Simulation summary

[r²SCAN+rVV10] orthorhombic La3MoAs5 (lanthanum molybdenum arsenide) (Pcca): volume per atom = 26.2 Å³ per atom
[r²SCAN] monoclinic Eu2Y2Se5 (europium yttrium selenide) (P21/c): volume per atom = 29.6 Å³ per atom
[r²SCANh] monoclinic Ga2Be4Ge3SiN10 (P21): volume per atom = 9.4 Å³ per atom
[HSE] rhombohedral Li3MnAl3O7 (lithium manganese aluminum oxide) (R3m): volume per atom = 8.5 Å³ per atom
[r²SCAN] orthorhombic YSr2PSe6 (Cmc21): volume per atom = 29.9 Å³ per atom
[r²SCAN+rVV10] monoclinic LuMgTiH7 (lutetium magnesium titanium hydride) (P21/c): volume per atom = 8.2 Å³ per atom
[r²SCAN+rVV10] AlMoO3(PO4) (P-1): volume per atom = 10.9 Å³ per atom
[r²SCAN] monoclinic Mg-Ru compound MgRu (C2): volume per atom = 16.0 Å³ per atom